Calculated properties

| Compound | Space group | Method | Result |
|---|---|---|---|
| Ga₂V₆Zn | P1̄ | r2SCAN meta-GGA | V–V nearest-neighbor distance 2.53 angstrom; shortest V–Ga distance 2.57 angstrom; Zn–Zn nearest-neighbor distance 2.59 angstrom |
| Au₅Sr₅Zn₂ | C2/m | r2SCAN meta-GGA | shortest Au–Zn distance 2.60 angstrom; Au–Au nearest-neighbor distance 2.99 angstrom; shortest Sr–Au distance 3.22 angstrom; shortest Sr–Zn distance 3.28 angstrom |
| As₄CoLa₂Rh₃ | P4̄m2 | r2SCAN meta-GGA | shortest Rh–As distance 2.45 angstrom; shortest Co–As distance 2.50 angstrom; shortest La–As distance 3.25 angstrom |
| C7H7N3O2S | P-1 | r2SCAN+rVV10 | shortest H–N distance 1.02 angstrom; shortest C–H distance 1.08 angstrom; shortest O–N distance 1.23 angstrom; shortest C–N distance 1.33 angstrom; shortest C–S distance 1.69 angstrom |
| C₁₂H₁₂AgK₅N₂O₂₂S₄ | P1̄ | r2SCAN+rVV10 | shortest Ag–O distance 2.26 angstrom; shortest K–O distance 2.64 angstrom |
| Ta2RhPt | Cmmm | r2SCAN meta-GGA | shortest Rh–Pt distance 2.82 angstrom; Ta–Ta nearest-neighbor distance 2.82 angstrom |
| MnCrTi3(PO4)6 | P1 | r2SCAN+U | shortest P–O distance 1.51 angstrom; shortest Cr–O distance 1.84 angstrom; shortest Ti–O distance 1.86 angstrom; shortest Mn–O distance 2.20 angstrom |
| Nb₃S₈W | R3m | r2SCAN+rVV10 | shortest W–S distance 2.44 angstrom; shortest Nb–S distance 2.47 angstrom |
| Li3SrTcN3 | R-3 | r2SCAN meta-GGA | shortest Tc–N distance 1.88 angstrom; shortest Li–N distance 2.02 angstrom; shortest Sr–N distance 2.66 angstrom |
| Co₆TaTi₅ | Immm | r2SCAN meta-GGA | shortest Ti–Co distance 2.58 angstrom; shortest Ta–Co distance 2.61 angstrom |
| Ga₉Ni₁₃ | C2/m | r2SCAN meta-GGA | shortest Ni–Ga distance 2.36 angstrom; Ni–Ni nearest-neighbor distance 2.46 angstrom |
| Mg6PtIn | R-3m | r2SCAN meta-GGA | shortest Mg–Pt distance 2.75 angstrom; Mg–Mg nearest-neighbor distance 2.78 angstrom; shortest Mg–In distance 3.00 angstrom |
| Ce2CuMnS5 | Cmc21 | r2SCAN meta-GGA | shortest Cu–S distance 2.25 angstrom; shortest Mn–S distance 2.48 angstrom; shortest Ce–S distance 2.85 angstrom |
| C₃H₈O₆P₂Zn | P2₁/c | r2SCAN+rVV10 | shortest H–O distance 0.99 angstrom; shortest H–C distance 1.09 angstrom; shortest P–O distance 1.51 angstrom; shortest Zn–O distance 1.91 angstrom |
| PbCoPtO6 | P-31c | r2SCAN+U | shortest Co–O distance 1.89 angstrom; shortest Pt–O distance 1.96 angstrom; shortest Pb–O distance 2.22 angstrom |
| HfPd₆Ta | P6₃/mmc | r2SCAN meta-GGA | Pd–Pd nearest-neighbor distance 2.76 angstrom; shortest Hf–Pd distance 2.78 angstrom; shortest Ta–Pd distance 2.78 angstrom |
| HfNd₂Rb₂S₆ | C2/m | r2SCAN+rVV10 | shortest Hf–S distance 2.57 angstrom; shortest Nd–S distance 2.83 angstrom; shortest Rb–S distance 3.29 angstrom |
| NaCrBr4 | C2/m | r2SCAN+U+rVV10 | shortest Cr–Br distance 2.50 angstrom; shortest Na–Br distance 2.86 angstrom |
| AuIn₃Rh₄ | P4/mmm | r2SCAN meta-GGA | shortest Rh–In distance 2.75 angstrom; shortest Rh–Au distance 2.78 angstrom |
| C₁₀H₈N₁₄O₁₀ | P1̄ | r2SCAN+rVV10 | shortest H–N distance 1.02 angstrom; shortest C–H distance 1.08 angstrom; shortest O–N distance 1.23 angstrom; shortest C–N distance 1.30 angstrom; shortest C–O distance 1.34 angstrom |
| Ag₅BiO₅ | C2/m | r2SCAN meta-GGA | shortest Bi–O distance 2.10 angstrom; shortest Ag–O distance 2.15 angstrom |
| Ba₄MoO₁₂Pu₃ | Im3̄m | r2SCAN meta-GGA | shortest Mo–O distance 2.05 angstrom; shortest Pu–O distance 2.16 angstrom; shortest Ba–O distance 3.05 angstrom |
| Hf₃Re₂Zn | P4/mmm | r2SCAN meta-GGA | shortest Hf–Re distance 2.77 angstrom; shortest Hf–Zn distance 2.89 angstrom |
| SrScSn | P4/nmm | r2SCAN meta-GGA | shortest Sc–Sn distance 3.04 angstrom; shortest Sr–Sn distance 3.51 angstrom |
| CdF₆HgTl₂ | C2/m | r2SCAN meta-GGA | shortest Cd–F distance 2.22 angstrom; shortest Hg–F distance 2.27 angstrom; shortest Tl–F distance 2.77 angstrom |
| Ca₂O₅RhSr | Immm | r2SCAN meta-GGA | shortest Rh–O distance 1.86 angstrom; shortest Ca–O distance 2.28 angstrom; shortest Sr–O distance 2.80 angstrom |
| C₇H₆N₆O₆ | P1̄ | r2SCAN+rVV10 | shortest H–N distance 1.01 angstrom; shortest C–H distance 1.08 angstrom; shortest O–N distance 1.22 angstrom; shortest C–N distance 1.31 angstrom |
| FeNi2 | Immm | r2SCAN meta-GGA | Ni–Ni nearest-neighbor distance 2.47 angstrom; shortest Fe–Ni distance 2.48 angstrom |
| CaCd₃I₈ | R3̄m | r2SCAN+rVV10 | shortest Cd–I distance 3.01 angstrom; shortest Ca–I distance 3.10 angstrom |
| AuPd₅ | Cmmm | r2SCAN meta-GGA | Pd–Pd nearest-neighbor distance 2.76 angstrom; shortest Pd–Au distance 2.79 angstrom |
| FeLa₆Rh₂ | P2₁/c | r2SCAN meta-GGA | shortest La–Fe distance 2.60 angstrom; shortest La–Rh distance 2.82 angstrom |
| AlPd₃Y₄ | Pmm2 | r2SCAN meta-GGA | shortest Pd–Al distance 2.75 angstrom; Pd–Pd nearest-neighbor distance 2.86 angstrom; shortest Y–Pd distance 2.88 angstrom |